* Al₂Ti₂O₇ [C2/c, No. 15]: TM (remark: doubtful) direction-averaged hole mass m_h (harmonic mean) 3.116 m_e
* TiCo₄Al₃ [I4/mmm, No. 139]: GGA-PBEsol DOS within ~0.2 eV of E_F 0.634 states/eV per atom, spin polarization P close to the Fermi level 45.46 %, maximum site-projected spin moment 0.277 Bohr magnetons
* C₆H₁₄N₂Te₁₀ [P-1, No. 2]: HISS+SOC calculated minimum vertical band gap 1.702 eV
* InOBr [Pmmn, No. 59]: PBEsol+D3(BJ) bulk modulus 49 GPa
* La₃RuSn [Pm-3m, No. 221]: GGA-PBEsol DOS within ~0.2 eV of E_F 0.579 states/eV per atom, modulus of rigidity (Hill average) 28.23 GPa, polycrystalline Young's modulus (Hill) 73.11 GPa, elastic stiffness coefficient c11 105.5 GPa, elastic stiffness coefficient c12 36.32 GPa, elastic stiffness coefficient c44 24.64 GPa
* HfTaNb [P3m1, No. 156]: r²SCAN E_form 0.06 eV per atom
* TaNbAsN [Cm, No. 8]: PET-MAD-S 1.6 (machine-learned potential) volume 14.0 Å^3/atom
* Mg3Y3RhAgCu [P-6]: PBEsol+DMFT largest screened d-shell local moment in the paramagnetic phase 0.013 Bohr magnetons, maximum short-time (τ = 0) d-shell moment 1.141 Bohr magnetons, QP mass enhancement 1.005
* Ag₇Ni₂Sn₂Sb [P-3m1, No. 164], P = 12 GPa: SevenNet-l3i5 (machine-learned potential) volume 16.4 Å^3/atom
* SeO₄ [C2/c, No. 15]: rVV10 (remark: not the ground state) magnetization M 0.40 μB/atom
* Rh₂CoBi [I4/mmm, No. 139], parallel spin alignment: SCAN+rVV10 magnetization M 0.56 μB/atom
* LaYTa₂O₈ [P2, No. 3]: SCAN+rVV10 lowest photon energy hν with α ≥ 10 μm⁻¹ 4.986 eV, reflectance (589 nm) 13.91 %, index of refraction n for 589 nm light 2.190, extinction coefficient k at 589 nm 0.000, index of refraction n for 193 nm light 2.495, extinction coefficient k at 193 nm 1.038
* Pd₃Al [I4/mmm, No. 139]: HSE DOS within ~0.2 eV of E_F 0.293 states/eV per atom, average v_F 8.428 10⁵ m/s
* KNaSrCaI6 [R3]: GGA-PBEsol E_form -1.72 eV per atom
* VAg₈ [I4/mmm, No. 139]: GGA-PBEsol magnetization M 0.37 μB/atom
* HfWTi3C5 [R3m]: vdW-DF2 DOS within ~0.2 eV of E_F 0.264 states/eV per atom